DFT results

| formula | system | theory | remark | result |
|---|---|---|---|---|
| interstitial water molecule (undissociated or as an OH pair) in a-Ga2O3 | at a site beside a void where it rests at charge 0 as a whole molecule, with O bonded to Ga at 2.20 Å, Fermi level at the conduction band minimum, against water vapour | DFT (r2SCAN) | a learned potential made the glass; not checked against measurements, and a related check on crystals missed; without dispersion; one site in one model | ΔEf (charge 0) -0.36 eV |
| isolated Mo adatom on Ru(0001) whose top layer contains Ni at a fraction of 1/4 | - | r2SCAN+rVV10 | the added element's arrangement is assumed | shortest distance to an Ru atom at the transition state of the lowest-barrier hop 2.19 angstrom; adatom height at the transition state of the easiest hop, relative to the clean surface's outermost atom 1.56 angstrom; q_Bader at the saddle point of the easiest hop 0.52 e; abs(μ_spin) on the adatom (Hirshfeld, easiest-hop saddle) 0.00 Bohr magnetons |
| a-SiO2 with a surface OH coverage of 4.1 per nm² | reaction O-H* + GeH4 → O-GeH3* + H2, 1.45 nm² cell | optB88-vdW//r2SCAN+rVV10 | r2SCAN+rVV10 missed its lab check on barriers; one patch of a glass that a learned potential made; the slab has a lower form | ETS − E(separated reactants) 1.19 eV |
| O vacancy near the amorphous Al2O3/amorphous InGaZnO4 interface | 6.6 Å into the amorphous InGaZnO4 from interface 2 | HISS | one site in one model; shallow levels aren't counted; includes a wider rearrangement of the stack; a lower structure may be missing | most stable defect charge state with the Fermi energy at the amorphous InGaZnO4 valence-band edge 2 e; thermodynamically stable charge state for EF at the a-InGaZnO4 CBM 0.00 e |